crystal & case & functional & closest bismuth–silicon distance, charge state +1 [Å] & off-center distance of the Bi dopant, charge state +1 [Å] \\
\hline
zinc-blende Ge0.5Si0.5 & point defect Bi_{Ge} & DD-RSH-CAM & 2.60 & 0.04 \\